Q: What does r2SCANh give for SnBe15Se8S8 (#8) (no spin)?
A: The volume is 16.6 Å³ per atom.

Task: estimate the DFT (r2SCAN) result for the scandium indium oxide ScInO (#166).
Answer: volume 17.6 Å³ per atom

Q: What does r2SCAN+rVV10 give for Ag2In2SiS6 (Cc)?
A: The formation energy is -0.64 eV per atom.

Q: What does hybrid DFT (HSE06) give for Cd2Ga2Se5 (P21)?
A: The computed least direct gap is 2.19 eV and the computed band gap with spin-orbit coupling is 2.06 eV.

Q: What does DFT (r2SCAN) give for the scandium nickel telluride Sc4NiTe (#62)?
A: The volume is 21.1 Å³ per atom.

Task: estimate the DFT (r2SCAN) result for intermetallic ScPd3Au2 (#65).
Answer: net magnetic moment 0.00 μB per atom

Task: estimate the DFT (r2SCAN) result for the (211) surface of CeB12 (Fm-3m).
Answer: surface energy 2.84 J/m²

Q: What does r2SCAN+rVV10 give for TbO(NO3) (Aem2) (remark: 4f moments left out)?
A: The net magnetic moment is 0.00 μB per atom.